BiSnAu (F-43m) | RPA@r2SCAN | relative energy E_rel (reference: I4mm structure) -25.19 meV per atom